Q: What does HSE06 give for Ba₂OICl in C2/m?
A: The calculated E_g is 4.47 eV.

Task: estimate the PBEsol+DMFT at 600 K with a fixed double counting result for La₂Co₂I in P6₃/mmc (double counting: fixed, kelvin: 600).
Answer: DMFT magnetic-ion character of the band-edge states (lesser of the two edge values, 0 if there is no gap or a broad band defines it) 0.0 %

Q: What does r2SCAN give for LiCa₂Cd in Fm-3m?
A: The density is 2.85 g/cm³, the energy relative to competing phases is -3 meV/atom, the cohesive energy per atom is 1.91 eV atom⁻¹ and the electronic DOS g(E_F) is 0.90 per eV per atom.

Q: What does PET-MAD, by classical dynamics at 300 K give for LaPt₂Al₃ in C2/m (temperature: 1600)?
A: The coefficient of linear thermal expansion (CLTE) at 300 K from MD simulations using a universal machine-learning potential is 12.3 ×10⁻⁶ K⁻¹.